{"formula": "Co3Ag3O4", "sg": "R-3m, no. 166", "xc": "PET-OMat-S (machine-learned potential)", "remark": "not the ground state", "volume [Å³/atom]": 16}
{"formula": "Cd4Hg2Se2TeS3", "sg": "C2, no. 5", "xc": "DFT-PBEsol", "volume [Å³/atom]": 27}
{"formula": "MnCoZn4", "sg": "P4/mmm", "case": "-3% uniaxial strain along [100]", "xc": "PET-OMat-S (machine-learned potential)", "volume [Å³/atom]": 13}
{"formula": "ordered AlP0.5As0.5", "sg": "R3m, no. 160", "case": "+1.5% (0001) biaxial strain", "xc": "DFT-PBEsol", "volume [Å³/atom]": 22}
{"formula": "TaTiC", "sg": "P31m, no. 157", "xc": "DFT-PBEsol", "volume [Å³/atom]": 13}
{"formula": "Sc4Zn3CdSn4", "sg": "Imm2", "xc": "DFT-PBEsol", "volume [Å³/atom]": 20}
{"formula": "CdPt5P", "sg": "P4/mmm, no. 123", "xc": "HSE12", "volume [Å³/atom]": 16}
{"formula": "chalcopyrite zinc silicon diphosphide", "xc": "PET-MAD-S 1.6+D3(BJ) (machine-learned potential)", "volume [Å³/atom]": 19}
{"formula": "RbLiSnCl6", "sg": "P312", "case": "+0.8% biaxial strain in the (0001) plane", "xc": "DFT-r2SCAN", "volume [Å³/atom]": 30}
{"formula": "ScCdNi4", "sg": "F-43m", "xc": "MACE-MPA-0 (machine-learned potential)", "volume [Å³/atom]": 14}
{"formula": "Hf2PdSi2", "sg": "Immm", "case": "at 1.5 GPa", "xc": "r2SCAN-L", "volume [Å³/atom]": 16}
{"formula": "CdHg5S2Se4", "sg": "P1, no. 1", "case": "-1% (001) biaxial strain", "xc": "DFT-PBEsol", "volume [Å³/atom]": 27}
{"formula": "PNO", "sg": "I212121, no. 24", "xc": "PBEsol+D3(BJ)", "volume [Å³/atom]": 12}
{"formula": "ordered In0.8Ga0.2N", "sg": "I-4, no. 82", "xc": "DFT-PBEsol", "volume [Å³/atom]": 15}
{"formula": "PtNiCu2", "sg": "Pmm2, no. 25", "xc": "DFT-PBEsol", "volume [Å³/atom]": 12}
{"formula": "RuPt", "sg": "Pm-3m, no. 221", "xc": "WC", "volume [Å³/atom]": 15}